Simulation summary

crystal, system, theory, remark, BE(Si 2p3/2) relative to E_vac of the surface prior to adsorption (single-line experimental calibration) [eV], ΔBE(Si 2p3/2) vs. the substrate peak [eV]
bare (0001)-oriented β-Si3N4 surface, "Si atom (in SiH2; bonded to 2 H, and to N and Si of the surface) of reacted Si2H6 (split into SiH2 (on N and Si), H (on Si) and SiH3 (on N and Si)), coverage = 0.67/nm2", PBEsol ΔSCF on r2SCAN+rVV10 geometries, "its lab check passed, but had no case like this; the surface is metastable, as it has a lower form; other products may be lower", 106.24, -0.48
pristine Si0.5Ge0.5(100) with buckled dimers in a p(2×2) arrangement, "surface Si atom (bonded to Si and Ge, and to 2 O of the adsorbate; 2.8 Å below the adsorbate-free surface's top heavy atom; one of 2 alike) beside reacted O3 (split into 3 × O (on Si)), coverage = 0.82/nm2", PBEsol ΔSCF on r2SCAN+rVV10 geometries, one random arrangement of the alloy; other products may be lower, 105.51, 1.22
Si(100)-(2×1) with the dangling bond of every dimer atom saturated by one F, "surface Si atom (bonded to F and 2 Si, and to C of the adsorbate; 1.3 Å below the adsorbate-free surface's top heavy atom) beside reacted hexafluoroacetylacetone (enol) (inserted into a surface Si-Si bond), coverage = 0.85/nm2", PBEsol ΔSCF on r2SCAN+rVV10 geometries, "its lab check passed, but had no case like this; other products may be lower", 107.03, 1.40